DFT results

1. rosenhahnite (Ca₃Si₃O₈(OH)₂): HSE06 calculated minimum direct band gap 6.76 eV, calculated band gap including spin-orbit coupling 6.63 eV
2. W₂Co₂₁B₆ (tungsten cobalt boride) (No. 225): r2SCAN net magnetization 0.8 μB/atom